Q: What does r²SCAN give for Lu₂NbPO₈ (No. 111) (remark: doubtful: the cell and its end members may not have kept one structure)?
A: The excess enthalpy over a mechanical mixture of P4/nbm LuPO₄ and P4/nbm LuNbO₄ is 24.06 meV atom⁻¹.